Computed values

Task: estimate the DFT (PBEsol) result for a sheet of niobium(IV) sulfide.
Answer: density of states within about 0.2 eV of the Fermi level 0.878 states/eV per atom and mean in-plane Young's modulus of the sheet 93.79 N/m